DFT results

formula; symmetry; system; method; remark; surface energy γ [J/m^2]
orthorhombic PtCo2Si6 (001) surface; Immm; slab thickness = 17.1 Å; PET-OMat-S (machine-learned potential); -; 1.6
tetragonal TiCrN2 (110) surface; P4/mmm; slab thickness = 4.2 Å; GGA-PBE; -; 1.2
antifluorite Li2S (110) surface; -; slab thickness = 4.0 Å; PET-OMAD-S (machine-learned potential); -; 0.5
hexagonal HfZrN2 (11-20) surface; P-6m2; slab thickness = 4.7 Å; optB88-vdW; doubtful: it includes the strain energy of another functional's geometry; 2.8
tetragonal NbH (001) surface; I4/mmm; slab thickness = 11.8 Å; PET-MAD-S 1.6 (machine-learned potential); -; 2.6
cubic LiH (110) surface; Fm-3m; slab thickness = 5.6 Å; LDA; doubtful: it includes the strain energy of another functional's geometry; 0.9
rhombohedral YAlO3 (11-20) surface; R-3c; slab thickness = 10.6 Å; SCAN; doubtful: it includes the strain energy of another functional's geometry; 1.6
naquite (FeSi); -; (001)-oriented surface, slab thickness = 6.6 Å; PET-OMat-S (machine-learned potential); -; 2.2
orthorhombic W2MoSi6 (001) surface; C222; slab thickness = 19.9 Å; LDA; doubtful: it includes the strain energy of another functional's geometry; 2.3
HfTiO4; C2/m; (001) surface, 14.4 Å film; GGA-PBEsol; -; 1.5
wolframite-type ScNbO4 (001) surface; -; slab thickness = 10.1 Å; r2SCAN+rVV10; doubtful: it includes the strain energy of another functional's geometry; 1.6
hexagonal InAl3 (0001) surface; P63/mmc; slab thickness = 12.8 Å; GGA-PBE; -; 0.5
monoclinic Sc3In2GaN6 (010) surface; C2/m; slab thickness = 9.6 Å; PET-OMat-S (machine-learned potential); -; 1.7
Ti3Nb3Bi2; R32; (10-10) surface, 8.7 Å film; SevenNet-0 (machine-learned potential); -; 1.3
monoclinic ZrTi3N4 (010) surface; C2/m; slab thickness = 7.6 Å; r2SCAN+D3(BJ); doubtful: it includes the strain energy of another functional's geometry; 3.4
monoclinic SnGeSb2Te5 (010) surface; Cm; slab thickness = 9.3 Å; PET-MAD-S 1.6 (machine-learned potential); -; 0.2